Simulation summary

| formula | space group | case | functional | remark | result |
|---|---|---|---|---|---|
| Si4O5N2 on (001)-oriented Si | - | Si atom (bonded to 3 Si at 2.36 to 2.41 Å; 2.3 Å from the defect's centre; 3.2 Å into the Si from the interface) at a Si vacancy (charge 0; 1.8 Å into the Si from the interface) in a stack | PBEsol ΔSCF on HSE06 geometries | atoms' shifts narrowly missed their lab check; one small model of the interface; atoms move off their sites; the frozen core made Si's shifts 12% too large in test molecules | Si 2p BE shift vs. the same atom without the defect -1.19 eV; Si 2p core-level shift in the initial-state approximation, with respect to the same atom in the absence of the defect -1.11 eV; Si 2p chemical shift due to final-state effects, relative to the same atom in the defect-free system -0.08 eV |
| reaction Al(Me-amd)(CH3)2* → Al(CH3)2* + Me-amd* on Ru(0001) | - | Me-amd: N,N'-dimethylacetamidinate | harmonic transition-state theory on RPBE//rev-vdW-DF2 | a bond is so stretched that an adsorbate may be little more than its pieces | decadic logarithm of the forward rate coefficient in s⁻¹ at 200 °C 12.0; decadic logarithm of the forward rate coefficient in s⁻¹ at 300 °C 12.4; decadic logarithm of the forward rate coefficient in s⁻¹ at 400 °C 12.6 |
| bare monoclinic-phase HfO2 (-111) substrate | - | surface O atom (bonded to 3 Hf, and to Zr of the adsorbate; 0.4 Å below the adsorbate-free surface's top heavy atom) beside intact adsorbed ZrCl4, coverage 0.76 per nm² | r2SCAN+rVV10 | partly dissociated, with a bond stretched by over 18% | d_min(O–Hf) 2.11 angstrom; max. O-Hf bond distance 2.55 angstrom; d(O–Zr_ads) 2.11 angstrom |
| Cu self-adatom at a close-packed step on Cu(100), Al impurities filling alternate edge positions | - | - | transition-state theory on r2SCAN+rVV10 | this method missed its lab check on barriers; the added element's arrangement is assumed | on-terrace surface-diffusion hopping rate per path at 25 °C 89 s⁻¹; on-terrace surface-diffusion hopping rate per path at 100 °C 12000 s⁻¹; on-terrace surface-diffusion hopping rate per path at 250 °C 3.2e+06 s⁻¹; on-terrace surface-diffusion hopping rate per path at 400 °C 7.2e+07 s⁻¹ |
| amorphous Al2O3 with 7.2 OH per nm² | - | reaction [C2H5O]* + MoF6 → F* + [C2H5O]MoF5 at a full inhibitor layer of ethanol (bound by EtOH + OH* → C2H5O* + H2O; 5.4 per nm²), less one molecule per cell,, 1.11 nm² cell, gas at 10 Pa | transition-state theory on optB88-vdW//r2SCAN+rVV10 | not checked against measurements; from a constrained structure, not a true saddle; one patch of a glass that a learned potential made; the slab has a lower form; with estimated vibrations | Arrhenius activation energy for reaction from the adsorbed state (400 °C) 0.45 eV; log10[k(400 °C)/s⁻¹] for the adsorbed precursor state reacting 9.9; log10 of the backward rate constant (s⁻¹) at 400 °C 3.6; log10 of the reaction probability per impingement at T = 400 °C -1.9 |
| layer of adsorbed C2H5 on aluminum-terminated Al3Ta (110) | - | 1.4 nm² cell | RPBE//rev-vdW-DF2 | not checked against measurements | average formation energy per adsorbate at a coverage of 0.7 nm⁻², relative to gas-phase CH4 and H2 1.50 eV; average formation energy per adsorbate at a coverage of 2.2 nm⁻², relative to gas-phase CH4 and H2 1.58 eV; average formation energy per adsorbate at a coverage of 2.9 nm⁻², relative to gas-phase CH4 and H2 1.61 eV; average formation energy per adsorbate at a coverage of 4.3 nm⁻², relative to gas-phase CH4 and H2 1.66 eV; average formation energy per adsorbate at a coverage of 5.0 nm⁻², relative to gas-phase CH4 and H2 1.78 eV; average formation energy per adsorbate at a coverage of 5.7 nm⁻², relative to gas-phase CH4 and H2 1.91 eV |
| single O2 molecule on pristine free-standing 2D SiO2 (hexagonal bilayer) | - | in its well within the opening | HSE06-D3(BJ) on r2SCAN+rVV10 geometries | - | M_tot (spin) 2 μ_B; calculated Γ-point energy gap Eg in a supercell with 84 sheet atoms 4.27 eV |
| 4H-carborundum | - | (C_Si + H_i) complex, 4H polytype, charge +1, on the Si site with 4 C at 1.88 to 1.89 Å, atom: C with 3 C at 1.53 to 1.54 Å, part of the defect | r2SCAN ΔSCF | such values missed their lab check | C 1s BE shift due to initial-state effects, relative to the pristine bulk value averaged over C sites 4.44 eV |
| isolated Co⁰–Ru⁰ atom pair | - | lowest electronic state found, classical scattering by the repulsive part of the potential, by centre-of-mass energy | scalar-relativistic CCSD(T) | not checked against measurements; less sure, as one determinant describes the pair poorly | σm at 100 eV 3.65 Å²; σm at 300 eV 2.38 Å²; σm at 1000 eV 1.37 Å²; σm at 3000 eV 0.741 Å² |
| calcium difluoride | Fm-3m, No. 225 | F_i, in its lowest form at each charge | r2SCAN | not checked against measurements | defect relaxation volume for q = 0 6.3 Å³ |
| bond scission of adsorbed WO2F2 that gives WOF2* and O* on tungsten (110) | - | - | r2SCAN+rVV10//rev-vdW-DF2 | the same calculation in rev-vdW-DF2 missed its lab check | forward barrier Ea,fwd, referenced to the adsorbed reactant 0.26 eV; Ea,app (from the gas-phase reactant) -4.08 eV |
| wurtzite Al0.75Sc0.25N with 4.17% In on the cation sublattice | - | stress-free, one quasi-random Al34Sc12In2N48 cell | r2SCAN+rVV10 | - | mean Z*⊥(N), perpendicular to c -2.71 e; mean Born effective charge of nitrogen parallel to the c axis -2.86 e |
| Si(100)-(2×1), with one H on each dimer atom | - | etch step (*Si)2(*SiH)SiH + MeOH(g) → (*Si)2(*SiH)Si(OCH3) + H2(g) (MeOH replacing H), 1.18 nm² cell | r2SCAN+rVV10 | this method missed its lab check on barriers | intrinsic activation energy (relative to the adsorbed reactant) 1.45 eV; ETS relative to the separated reactants 1.16 eV; reverse reaction barrier with the products still adsorbed 1.97 eV; maximum energy climb along the path through desorption, from any state to a later one 1.45 eV |
| gaseous Fe(C2H4)(CO)3 | - | name: tricarbonyl(ethylene)iron | PBE0-D3(BJ)//ωB97X-D3(BJ) | not checked against measurements; the double hybrid and the other functionals disagree | first VDE of the corresponding monoanion 2.56 eV |
| polar Pca2₁ phase of HfO2 with 6.25 cat.% Si | - | clamped to the polar phase's (001) plane at -1% biaxial strain, in its own lowest orientation, one quasi-random Hf30Si2O64 cell | r2SCAN+rVV10 | - | effective coordination number of silicon 5.5; mean bond length around Si 1.810 angstrom; effective coordination number of hafnium 6.5; mean bond length around Hf 2.112 angstrom; effective coordination number of oxygen 3.1; mean bond length around O 2.078 angstrom |
| CCCHCHCC* fragmentation step giving CHCHCC* + C2* on an Mo(111) slab | - | - | harmonic transition-state theory on RPBE//rev-vdW-DF2 | - | decadic logarithm of the forward rate coefficient in s⁻¹ at 200 °C -0.6; decadic logarithm of the forward rate coefficient in s⁻¹ at 300 °C 1.8; decadic logarithm of the forward rate coefficient in s⁻¹ at 400 °C 3.5; common logarithm of the rate constant of the back reaction in s⁻¹ per site, at 300 °C and unit coverages 0.6 |
| C4H5NO4²⁻ dissolved in water | - | singlet; ligand, in any protonation state: L-aspartate | ωB97M-V/SMD//B3LYP-D4 with no outer waters | - | highest occupied molecular orbital (HOMO) energy -8.941 eV; LUMO level (possibly a diffuse orbital) 1.129 eV; implicit solvation energy -837.8 kJ mol⁻¹; dipole moment relative to the centre of mass 2.37 D |
| N_O in an amorphous-SiO2 stack between TaN(001) electrodes carrying 4.0×10¹⁴ additional O per cm² | - | 2.3 Å from the electrode's outer plane at interface 1, at a site bonded to 1 Si + 1 Ta, 8.0×10¹³ per cm² | PBEsol | one site in one model; not checked against measurements | defect formation energy at the electrode Fermi level, referenced to N2 and O2 molecules 2.75 eV |
| gas-phase reaction GaF3(OMe2) → GaF3 + Me2O | - | - | a collision-limit estimate on ωB97M(2)//PBE0-D3(BJ) | not checked against measurements | log₁₀ of the upper-bound high-pressure-limit rate coefficient in s⁻¹ at 200 °C 3.5; log₁₀ of the upper-bound high-pressure-limit rate coefficient in s⁻¹ at 300 °C 6.0; log₁₀ of the upper-bound high-pressure-limit rate coefficient in s⁻¹ at 400 °C 7.6 |
| solution-phase exchange [Ge(HO2)(OH)4]⁻ + H2O2 ⇄ [Ge(HO2)2(OH)3]⁻ + H2O (solvent: water) | - | ligand, in any protonation state: peroxide | ωB97M-V/C-PCM//B3LYP-D4 with no outer waters | not checked against measurements, and ωB97M-V/SMD's mean absolute error on binding constants is 8.1 log units | decimal logarithm of the equilibrium constant K at 25 °C 0.4 |
| amorphous In-Zn oxide (In:Zn = 1:5) | - | O atom (bonded to 1 In and 3 Zn; 3.55 Å from the defect) at an O vacancy (charge +2; the missing O was bonded to 4 Zn; nearest metals Zn at 1.9 Å, Zn at 2.0 Å, Zn at 2.1 Å, Zn at 2.5 Å and Zn at 2.9 Å) | r2SCAN | such values missed their lab check; a learned potential made the glass; the sign means little, as η is near 1 | C_Q(¹⁷O) 1.70 MHz; EFG asymmetry parameter η 0.97 |
| the reaction NO* → N* + O* on Al-terminated γ-TiAl(110) | - | - | harmonic transition-state theory on rev-vdW-DF2 | this method missed its lab check on barriers; no saddle was found on the path | decadic logarithm of the forward rate coefficient in s⁻¹ at 200 °C 13.0; decadic logarithm of the forward rate coefficient in s⁻¹ at 300 °C 13.1; decadic logarithm of the forward rate coefficient in s⁻¹ at 400 °C 13.1; common logarithm of the rate constant of the back reaction in s⁻¹ per site, at 300 °C and unit coverages -19.2 |
| single Rh adatom at an Co-substituted B-type step of Rh(111), with every second edge atom replaced by Co | - | - | transition-state theory on PBEsol | the same calculation in r2SCAN+rVV10 missed its lab check on barriers; the added element's arrangement is assumed; the prefactor is assumed, and may be tenfold off; only a scale, as the barrier is under 3 kT | rate constant k(400 °C) per path for descent of the step by the exchange mechanism 1.2e+11 s⁻¹ |
| •C≡Si_3 centre near the polar-face 4H-SiC/SiO2 interface | - | 0.8 Å into the 4H-SiC from interface 2, the C face, (000-1), of 4H-SiC against SiO2, total charge 0, reaction: C• + H2O → C-OH + H | LC-ωPBE + transition-state theory with a kT/h prefactor | one path at one site in one model; the released atom ends up bonded, not free; an end point may not be fully relaxed; not checked against measurements | log10 of the ZPE-corrected reverse rate constant in s⁻¹ at 125 °C 0.8; log10 of the ZPE-corrected reverse rate constant in s⁻¹ at 400 °C 6.0 |
| free-standing (110) film of 5 cation layers cut from zinc blende (F-43m) GaN | - | indexed on a 4.5 × 4.5 × 4.5 Å cell, bare | one-shot HSE06 on r2SCAN+rVV10 orbitals and geometries | not checked against measurements; the k-mesh can miss a band edge | mean IE of the two faces 6.55 eV; Eea averaged over the two sides 3.84 eV; calculated band-gap energy (counting any surface states) 2.72 eV |
| cubic diamond (carbon) | - | N_C, in its lowest form at each charge | r2SCAN | - | lowest principal value of the elastic dipole tensor for q = -1, EF = E_VBM (positive = expansive) -4.5 eV; intermediate principal value of the elastic dipole tensor (positive = expansive) for charge state -1, Fermi level at the VBM -4.5 eV; P_max(q = -1, EF = E_VBM), largest eigenvalue of the elastic dipole tensor (positive = expansion) 29.4 eV |
| gaseous LiH | - | - | PBE0-D3(BJ) | - | electric dipole moment 5.76 D; HOMO energy level -5.44 eV; calculated energy difference between the LUMO and the HOMO 4.33 eV; vibrational zero-point energy 8.4 kJ mol⁻¹; standard absolute molar entropy, 298 K 171 J/(mol K); calculated harmonic wavenumber of the strongest IR absorption band 1406 cm-1 |
| wurtzite GaN with 12.5% Ca and 12.5% Sn on the cation sublattice | - | stress-free, one quasi-random Ga36Ca6Sn6N48 cell, single domain | HSE06 | the same calculation in r2SCAN+rVV10 missed its lab check | piezoelectric strain constant d33 5.2 pm/V; piezoelectric strain constant d31 -2.3 pm/V; piezoelectric strain constant d15 -3.8 pm/V; d33,f of a substrate-clamped film along the c axis 3.55 pm/V |
| Cu2O(100) surface bearing 5.6 bridging OH groups per nm², representing the native oxide of copper | - | dicarbonyl(cyclopentadienyl)cobalt adsorbed, 1.43 nm² cell, gas at 10 Pa | transition-state theory on HSE06-D3(BJ)//r2SCAN+rVV10 | not checked against measurements | lg θeq for molecular adsorption at 250 °C, with no reactions considered -5.7 |
| amorphous gallium-zinc oxide (1:2 Ga:Zn) | - | Zn atom (bonded to 3 O; to 4 O without the defect; 2.01 Å from the defect) at an O vacancy (charge 0; the missing O was bonded to 1 Ga and 2 Zn; nearest metals Ga at 1.5 Å, Zn at 1.6 Å, Zn at 2.0 Å, Ga at 3.1 Å and Zn at 3.6 Å) | HSE06 on r2SCAN geometries | such values missed their lab check; a learned potential made the glass | electric quadrupole interaction constant C_Q(⁶⁷Zn) 28.8 MHz |
| vacuum-separated Hf0.5Zr0.5O2 (001) slab containing 6 cation planes and constructed from the non-centrosymmetric orthorhombic structure (space group Pca2_1) | - | polar axis c, Hf and Zr in alternate planes, with 2 NH3 taken up on each face per 26 Å² cell, faces named by its polarization as cut | HSE06 on r2SCAN+rVV10 geometries | not checked against measurements; the film left that phase as it relaxed, and what it became depends on the search; sensitive to the arrangement of H; the k-mesh can miss a band edge | ionization potential of the positively poled surface 4.42 eV; ionization energy (IE) at the face with negative polarization charge 5.63 eV |
| gas-phase electron-impact dissociative ionization BClI + e⁻ → I⁺ + BCl + 2e⁻ | - | - | PBE0-D3(BJ)//ωB97X-D3(BJ) | not checked against measurements | minimum energy thermochemically required for the reaction at 0 K 12.59 eV |